First-principles data

Pd4CuGaP (space group P4/mmm) / r²SCAN / width of hyperbolic range: 0.00 eV / mean interband ε2 from 800 to 2500 nm: 31
thorium tetrachloride (space group I41/a) / r2SCAN+rVV10 / nearest neighbours (Th–Cl): 2.77 Å
ScIn2Al (space group P4/mmm) / r²SCAN / mean Bader basin volume (Sc): 12.6 Å³ / mean Bader basin volume (In): 25.0 Å³ / mean Bader basin volume (Al): 20.1 Å³
Rb2SrU2S7 (space group I4/mmm) / HSE06 / calculated least direct gap: 1.97 eV
MgGa2Se2S2 (space group R-3m) / r2SCAN+rVV10 / hole mass (in the ab plane): 1.8 m_e / hole mass (along c): 42 m_e
Zr4In5Al2 (space group P2/m) / r²SCAN / electrons per atom (filled shells, Al 3p): 2.2 / band centre from the Fermi level (filled shells, Al 3p): -3.39 eV
CoPd4Ag (space group P4/mmm) / r²SCAN / mean Bader charge (Co): 0.51 e / mean Bader charge (Pd): -0.16 e / mean Bader charge (Ag): 0.13 e
GaPSe2S2 (space group P1) / r2SCAN+rVV10 / mean Bader charge (Ga): 1.17 e / mean Bader charge (P): 1.02 e / mean Bader charge (Se): -0.38 e / mean Bader charge (S): -0.71 e